Computed values

derived from G0W0 from HSE06 predicts that CaLiN (Pnma) (start: HSE06) has a band gap increase from HSE06 to G0W0 of 0.51 eV.
derived from G0W0 from HSE06 gives Rb4O2Br2 (I4/mmm) a band gap increase from HSE06 to G0W0 of 1.62 eV.